hybrid DFT (HSE06) run on an N vacancy with added F near the interface of Si3N4 on the polar faces of GaN, 1.4 Å into the GaN from interface 1, the Ga face, (0001), of GaN against Si3N4 (remark: one site in one model; a lower state of another sort isn't counted; not checked against measurements) finished: binding energy (positive if bound) relative to interstitial F 4.9 Å into the GaN (Fermi level at the CBM of GaN) = 2.43 eV
DFT (r2SCAN) run on •N≡Ga3 dangling bond with an added F, near the interface of SiO2 on polar-face GaN, 1.1 Å deep in GaN, interface 2, N-face (000-1) GaN/SiO2 (remark: one site in one model; the site was built around H, so may be tight; a lower structure may be missing; the passivant doesn't stay bonded at the defect; the defect moves or rebonds away from this site; not checked against measurements) finished: binding energy (positive if bound) relative to interstitial F 4.9 Å into the GaN (Fermi level at mid-gap of GaN) = 1.41 eV, binding energy (positive if bound) relative to interstitial F 4.9 Å into the GaN (Fermi level at the CBM of GaN) = 0.94 eV